Simulation summary

yttrium zinc nickel oxide (Y$_2$ZnNiO$_6$) [#148] was studied in r2SCAN+U shifted to the HSE06 gap, where its refractive index at 589 nm (E ⊥ c) equals 2.86 and its n$_c$(589 nm) equals 2.83.
lanthanum aluminum oxide (La$_4$Al$_6$O$_{15}$) [#15] was studied in r2SCAN shifted to the HSE06 gap, where its refractive index n$_b$ at 589 nm equals 1.81, its refractive index for 589 nm light polarised at an angle of 28° to the a-axis equals 1.82 and its refractive index n for 589 nm light polarised at 31° to the c axis equals 1.83.
sodium lithium molybdenum oxide (Na$_3$LiMo$_2$O$_6$) [#2] was studied in r2SCAN+U shifted to the HSE06 gap, where its refractive index n for 589 nm light polarised at 43° to the c axis equals 1.97, its refractive index n for 589 nm light polarised at 53° to the c axis equals 2.22 and its refractive index for 589 nm light polarised at an angle of 30° to the a-axis equals 2.37.
KFe(HPO3)2 [P63mc] was studied in r2SCAN+U shifted to the HSE06 gap, where its refractive index at 589 nm (E ⊥ c) equals 1.74 and its n$_c$(589 nm) equals 1.66.
Within r2SCAN shifted to the HSE06 gap, Sr$_2$AsN$_2$ [#12] is found to have a refractive index n$_b$ at 589 nm of 2.25, a refractive index n for 589 nm light polarised at 10° to the c axis of 3.10 and a refractive index at 589 nm for light polarized almost perpendicular to the bc plane of 3.75.
Within r2SCAN+U shifted to the HSE06 gap, PbNiIn2O6 [R3] is found to have a refractive index at 589 nm (E ⊥ c) of 2.37 and a n$_c$(589 nm) of 2.34.
KScPuCl6 [P-31c] was studied in r2SCAN+rVV10 shifted to the HSE06 gap, where its refractive index at 589 nm (E ⊥ c) equals 0.07 and its n$_c$(589 nm) equals 1.78.
Within r2SCAN+rVV10 shifted to the HSE06 gap, sodium thallium plutonium chloride (Na$_2$TlPuCl$_6$) [#146] is found to have a refractive index at 589 nm (E ⊥ c) of 1.71 and a n$_c$(589 nm) of 1.70.
KP$_2$HS$_6$ [#15] was studied in r2SCAN+rVV10 shifted to the HSE06 gap, where its refractive index n for 589 nm light polarised at 20° to the c axis equals 2.15, its refractive index n$_b$ at 589 nm equals 2.18 and its refractive index for 589 nm light polarised at an angle of 42° to the a-axis equals 2.38.
Ba$_2$PuO$_{10}$P$_2$ [#12] was studied in r2SCAN shifted to the HSE06 gap, where its refractive index at 589 nm for light polarized almost perpendicular to the bc plane equals 1.78, its refractive index n$_b$ at 589 nm equals 1.79 and its refractive index n for 589 nm light polarised at 5° to the c axis equals 1.87.
Within r2SCAN+rVV10 shifted to the HSE06 gap, Rb2TiCl5F [I4mm] is found to have a refractive index at 589 nm (E ⊥ c) of 1.90 and a n$_c$(589 nm) of 1.81.
Within r2SCAN+rVV10 shifted to the HSE06 gap, Rb$_8$I$_4$Br$_3$Cl [#166] is found to have a refractive index at 589 nm (E ⊥ c) of 1.68 and a n$_c$(589 nm) of 1.69.
Within r2SCAN+U shifted to the HSE06 gap, ytterbium manganese fluoride (YbMnF$_6$) [#2] is found to have a refractive index for 589 nm light polarised at an angle of 14° to the a-axis of 1.51, a refractive index n for 589 nm light polarised at 15° to the c axis of 1.52 and an index of refraction at 589 nm for light polarized almost perpendicular to the ac-plane of 1.72.
BiGeF7 [P21] was studied in r2SCAN shifted to the HSE06 gap with spin–orbit coupling, where its refractive index n$_b$ at 589 nm equals 1.62, its refractive index for 589 nm light polarised at an angle of 31° to the a-axis equals 1.62 and its refractive index n for 589 nm light polarised at 41° to the c axis equals 1.64.
strontium lead sulfide (Sr$_2$PbS$_3$) [#71] was studied in r2SCAN+rVV10 shifted to the HSE06 gap, where its index of refraction for a-polarized light (589 nm) equals 2.58, its refractive index n$_b$ at 589 nm equals 2.99 and its n$_c$(589 nm) equals 2.57.
monoclinic zinc diarsenide was studied in r2SCAN shifted to the HSE06 gap, where its n$_c$(589 nm) equals 3.46, its refractive index n$_b$ at 589 nm equals 3.86 and its RI (589 nm, ⊥ bc plane) equals 3.88.
Within r2SCAN+rVV10 shifted to the HSE06 gap, C$_{16}$H$_{13}$BrO$_2$ [#4] is found to have a refractive index for 589 nm light polarised at an angle of 42° to the a-axis of 1.67, a refractive index n$_b$ at 589 nm of 1.85 and a refractive index n for 589 nm light polarised at 23° to the c axis of 2.41.
Within r2SCAN shifted to the HSE06 gap, bismuth scandium rhodium oxide (Bi$_2$ScRhO$_6$) [#14] is found to have a n$_c$(589 nm) of 2.61, a refractive index n$_b$ at 589 nm of 2.64 and a RI (589 nm, ⊥ bc plane) of 2.66.
Within r2SCAN shifted to the HSE06 gap, magnesium oxide [#166] is found to have a refractive index at 589 nm (E ⊥ c) of 1.72 and a n$_c$(589 nm) of 1.71. Experimentally, MgO (Fm-3m) has a refractive index of 1.73 (at 589 nm). Experimentally, MgO (periclase, Fm-3m) has a refractive index of 1.74 (visible light).
Within r2SCAN shifted to the HSE06 gap, La$_3$AsO$_7$ [#63] is found to have an index of refraction for a-polarized light (589 nm) of 2.02, a refractive index n$_b$ at 589 nm of 2.05 and a n$_c$(589 nm) of 2.07.
Within r2SCAN shifted to the HSE06 gap, rubidium potassium rhodium oxide (RbKRh$_2$O$_4$) [#187] is found to have a refractive index at 589 nm (E ⊥ c) of 2.55 and a n$_c$(589 nm) of 2.13.
silver palladium fluoride (Ag$_2$PdF$_6$) [#162] was studied in r2SCAN shifted to the HSE06 gap, where its refractive index at 589 nm (E ⊥ c) equals 3.29 and its n$_c$(589 nm) equals 3.54.
zinc niobium fluoride (ZnNbF$_6$) [#149] was studied in r2SCAN shifted to the HSE06 gap, where its refractive index at 589 nm (E ⊥ c) equals 1.60 and its n$_c$(589 nm) equals 1.61.
lanthanum zinc gallium selenide (La$_3$ZnGaSe$_7$) [#173] was studied in r2SCAN+rVV10 shifted to the HSE06 gap, where its refractive index at 589 nm (E ⊥ c) equals 2.95 and its n$_c$(589 nm) equals 2.84.
Within r2SCAN shifted to the HSE06 gap, Hg$_3$Cu$_6$Sb$_4$S$_{12}$ [#146] is found to have a refractive index at 589 nm (E ⊥ c) of 3.82 and a n$_c$(589 nm) of 4.05.
AlAg$_2$SbSe$_4$ [#1] was studied in r2SCAN+rVV10 shifted to the HSE06 gap, where its refractive index n for 589 nm light polarised at 23° to the c axis equals 3.36, its refractive index for 589 nm light polarised at an angle of 26° to the a-axis equals 3.39 and its 589 nm refractive index along an indicatrix axis inclined at 41° to b equals 4.26.
potassium iodide (KI$_2$) [#12] was studied in r2SCAN+rVV10 shifted to the HSE06 gap, where its refractive index n for 589 nm light polarised at 25° to the c axis equals 1.75, its refractive index n$_b$ at 589 nm equals 1.76 and its refractive index for 589 nm light polarised at an angle of 19° to the a-axis equals 4.23.
Within r2SCAN+rVV10 shifted to the HSE06 gap, hexagonal sodium bismuthide [#194] is found to have a refractive index at 589 nm (E ⊥ c) of 3.88 and a n$_c$(589 nm) of 4.56.
C32H36N2O4S2 [P-1] was studied in r2SCAN+rVV10 shifted to the HSE06 gap, where its 589 nm refractive index along an indicatrix axis inclined at 38° to b equals 1.61, its refractive index n for 589 nm light polarised at 44° to the c axis equals 1.87 and its refractive index for 589 nm light polarised at an angle of 36° to the a-axis equals 2.45.
Within r2SCAN shifted to the HSE06 gap, Ba2Cu2PtO6 [R-3m] is found to have a refractive index at 589 nm (E ⊥ c) of 3.06 and a n$_c$(589 nm) of 2.43.
Within r2SCAN shifted to the HSE06 gap, Ag$_2$Sr$_2$SeSF$_2$ [#99] is found to have a refractive index at 589 nm (E ⊥ c) of 2.48 and a n$_c$(589 nm) of 2.37.
thallium niobium vanadium chloride (Tl$_2$Nb$_6$VCl$_{18}$) [#148] was studied in r2SCAN+U shifted to the HSE06 gap, where its refractive index at 589 nm (E ⊥ c) equals 2.10 and its n$_c$(589 nm) equals 2.18.